Simulation summary

According to r2SCAN, In3GaN4 (I-42m) has a compression modulus of 152 GPa. At the PBEsol level, HfTi3O (Pm-3m, #221) shows a compression modulus of 156 GPa. According to r2SCAN, BeZnGe2As4 (I-4, #82) has a compression modulus of 73 GPa. At the r2SCAN+rVV10 level, Ba2CdSiF2 (P63/mmc, #194) shows a compression modulus of 51 GPa. According to r2SCAN, La2Zr2Cu2O (I4/mmm, #139) has a compression modulus of 91 GPa. According to r2SCAN, Sn7GeO16 (Immm) has a compression modulus of 210 GPa. At the r2SCAN level, YMgPt (P-62m, #189) shows a compression modulus of 91 GPa. According to r2SCAN, YCu4Ga (Cmmm, #65) has a compression modulus of 121 GPa. At the r2SCAN level, Hf6CoSb2 (P-62m) shows a compression modulus of 134 GPa. According to r2SCAN, ErIr3B2 (P6/mmm, #191) has a compression modulus of 269 GPa. According to r2SCAN, CaCdHf2O6 (P21/m, #11) has a compression modulus of 179 GPa. According to r2SCAN, Mn4Fe10AlB4 (P-42m, #111) has a compression modulus of 181 GPa. At the r2SCAN level, MnTi3N4 (Pm-3m, #221) shows a compression modulus of 266 GPa. At the r2SCAN+rVV10 level, Sc6CuSn2 (P-62m, #189) shows a compression modulus of 76 GPa. According to r2SCAN, Ti5SnN2 (Cmmm, #65) has a compression modulus of 168 GPa. According to r2SCAN, NiCuAl3 (P3m1, #156) has a compression modulus of 132 GPa. According to r2SCAN, ordered Mg0.5Zn0.5Be3O4 (I-4m2, #119) has a compression modulus of 197 GPa. According to r2SCAN, V3CrB2 (Amm2, #38) has a compression modulus of 220 GPa. At the r2SCAN level, L12 TiNi3 shows a compression modulus of 213 GPa. According to r2SCAN, Sc3AlO2 (P63/mmc, #194) has a compression modulus of 130 GPa. At the r2SCAN level, B27 TiSi shows a compression modulus of 155 GPa. According to r2SCAN+rVV10, ordered InBr0.5Cl0.5 (Pmc21, #26) has a compression modulus of 21 GPa. According to r2SCAN, Ta2Co (I4/mcm) has a compression modulus of 237 GPa. According to r2SCAN, ordered BaHf0.5Ti0.5O3 (Fm-3m, #225) has a compression modulus of 176 GPa.